We ran PET-OMat-S (machine-learned potential) on hexagonal Ti4CrN3 (titanium chromium nitride) in P6_3/mmc and found that its lowest optical phonon frequency at Γ (imaginary shown as negative) is 44.07 cm-1. When monoclinic ordered Ge0.25Si0.75 in C2 is calculated with DFT-PBE, the heat of formation is 0.17 eV/atom.